According to r²SCAN+rVV10, the reaction Ta(NtBu)(NEt2)3 → Ta(NtBu)(NEt2)2* + NEt2* (dissociative adsorption) on TiN(100) clean surface (1.16 nm² slab cell) (remark: crowded by its periodic images) has a Bader charge of the reacting Ti atom at the transition state of 1.89 e, a Bader charge of the reacting Ta atom at the transition state of 2.23 e and a Bader charge of the reacting N atom at the transition state of -1.20 e.